DFT results

amorphous In-Ga-Zn oxide (In:Ga:Zn = 1:1:2), O atom (bonded to 4 Zn; 2.63 Å from the defect) at an O vacancy holding one H (charge -1; as H on metal; the missing O was bonded to 1 In, 1 Ga and 2 Zn; nearest metals Zn at 2.0 Å, Ga at 2.0 Å, In at 2.1 Å, Zn at 2.3 Å and Zn at 3.4 Å) / r2SCAN meta-GGA (remark: such values missed their lab check; a learned potential made the glass; it may ionize in a larger cell; metals trap two of the electrons, and in HSE06 such forms are almost never as stable as charge +1) / ¹⁷O quadrupole coupling C_Q (eQV_zz/h): 3.61 MHz / asymmetry parameter η of the electric field gradient tensor: 0.31
wurtzite GaN (P63mc), Co on Ga's site, charge -1, spin 3/2, about C3v symmetry, nucleus: Ga with 4 N at 1.95 to 1.97 Å, 5.17 Å from the atom with the most spin / PBEsol on HSE06 geometries (remark: the isotropic part lacks core polarization) / ⁶⁹Ga isotropic hyperfine coupling: -1.15 MHz / axial hyperfine coupling constant b of ⁶⁹Ga (with A∥ = a + 2b): 0.16 MHz
gaseous CH3N(CH3)CCH, 10 Pa in 100 Pa of N2 / unimolecular rate theory on r²SCAN-D4//PBE0-D3(BJ) (remark: the same calculation in ωB97M-V missed its lab check on main-group rates; faster routes may be missing) / upper-limit log10 k_tot (k_tot in s⁻¹), single-step unimolecular dissociation, all channels, 100 °C: -13.4 / upper-limit log10 k_tot (k_tot in s⁻¹), single-step unimolecular dissociation, all channels, 200 °C: -6.7 / upper-limit log10 k_tot (k_tot in s⁻¹), single-step unimolecular dissociation, all channels, 300 °C: -2.6 / upper-limit log10 k_tot (k_tot in s⁻¹), single-step unimolecular dissociation, all channels, 400 °C: 0.0 / temperature for an upper-limit total one-step unimolecular decomposition rate of 0.01 s⁻¹: 320 °C
an SnS-type monolayer of SnSe, at -2% strain along the zigzag axis with the other axis held, relaxed from a polar start / r²SCAN+rVV10 (remark: not checked against measurements) / lattice constant along the armchair (AC) axis: 4.481 Å / zigzag lattice parameter azz: 4.092 Å / vertical centre-to-centre distance between the highest and lowest atoms: 2.97 Å / off-center displacement of the metal ions along the armchair axis: 0.350 Å / 2D in-plane polarisation: 313 pC/m / cation effective charge over the full polar displacement: 5.1 e
superlattice built from repeated rutile TiO2/GeO2 (100) bilayers, P2/m phase, 5/1 stacking of cation planes, no applied stress, in the undistorted rutile frame / DFT (PBEsol) (remark: the same calculation in r2SCAN+rVV10 missed its lab check; undoped rutile TiO2 comes out much too soft) / soft-mode frequency along the a axis: 143 cm-1 / frequency of the soft mode polarized along b: 143 cm-1 / ω_soft (E ∥ c): 61 cm-1 / proportion of the ionic dielectric response along a arising from the soft phonon: 0.18 / relative contribution of the soft mode to the lattice dielectric constant along b: 0.51 / c-axis soft-mode contribution normalized to the c-axis ionic dielectric constant: 0.56
bare TiC(100), inhibitor layer of butanethiol (bound by BuSH → C4H9S* + H*), 1.21 nm² cell / optB88-vdW//r²SCAN+rVV10 (remark: r2SCAN+rVV10 missed its lab check on layers' densities and losses) / saturation packing density, limited by available sites or by a loss of over 0.5 eV in energy gain relative to the first molecule: 2.5 molecules per nm²
HfO2/SiO2 on Si(001) (model 2), O atom (bonded to 2 Si at 1.59 to 1.63 Å with an angle of 147°; 3.0 Å into the amorphous SiO2 from the SiO2/HfO2 interface nearest the channel's lower face) in a stack / HSE06 ΔSCF (remark: atoms' shifts narrowly missed their lab check; one small model of the interface) / shift in oxygen 1s binding energy from the average for atoms inside the amorphous SiO2 layer atop the channel: -0.15 eV
α-cristobalite SiO2(101) with a surface F concentration of 4.9 × 10¹⁴ atoms/cm², etch step (*O)3SiF + CF4(g) → (*O)2SiF2 + *OCF3 (CF4 breaking the Si-O back bond), simulation box with 1.63 nm² in-plane area / r²SCAN+rVV10 / zero-point energy correction to the barrier relative to the adsorbed reactant: -0.03 eV / change in zero-point energy from the separated reactants to the transition state: -0.02 eV / ΔZPE_ads (before reaction): 0.01 eV / change in zero-point energy from the separated reactants to the product: 0.03 eV
aqueous cleavage of the Si-C bond of SiF-CH2 at a corner of the cage Si4(CH2)6, whose other corners bear H (a cluster model of SiC) by water, model with 3 extra explicit waters, reacting associatively in pure water / ωB97M-V/C-PCM//B3LYP-D4 (remark: this method missed its lab check) / reactant-complex free energy at 25 °C, referenced to the free reactants: 30.1 kJ mol⁻¹ / Gibbs energy of activation Δ‡G for TS1 measured from the isolated reactants (formation of the Si-O bond, 25 °C): 129.1 kJ mol⁻¹ / ΔG of the first intermediate (adduct) vs. separated reactants at 25 °C: 119.5 kJ mol⁻¹ / ΔG(IM2) relative to isolated reactants (adduct, T = 25 °C): 161.7 kJ mol⁻¹ / Gibbs energy of the third transition state relative to the separated reactants (Si-C breaks and H transfer, 25 °C): 201.7 kJ/mol / free energy of the product complex with respect to the isolated reactants at 25 °C: -56.1 kJ mol⁻¹
diamond cubic Si (Fd-3m), interstitial Mg, charge +2 / HSE06 (partly with r²SCAN force constants) + T-matrix (remark: not checked against measurements) / phonon-scattering resonance frequency f_res: 7.5 THz
Ga-doped monoclinic Hf0.5Zr0.5O2 (P21/c) with Ga on 6.25% of cation sites and charge-compensating vacancies on 1.56% of O sites, relaxed lattice parameters and positions (zero stress), one Hf15Zr15Ga2O63 SQS, no configurational averaging / r²SCAN+rVV10 / effective coordination number of O: 3.4 / mean bond length at O sites: 2.120 Å
NMe3 adsorbed on bare α-Al2O3(0001), 0.73 intact molecules per nm² / r²SCAN+rVV10 / deformation energy of the substrate: 0.33 eV / adsorbate deformation energy: 0.06 eV / E_int between the deformed adsorbate and surface: -2.68 eV / nonlocal vdW term of the adsorption energy: -0.34 eV